compound  symmetry  system  functional  remark  density of states within about 0.2 eV of the Fermi level [states/eV per atom]
Ag-Au-Cd compound AgAu5Cd2  No. 139  lattice parameters set to AgAu5In2 values  DFT-HSE06  doubtful: it relaxed to a cell whose proportions differ from the given one's by over 8%  0.232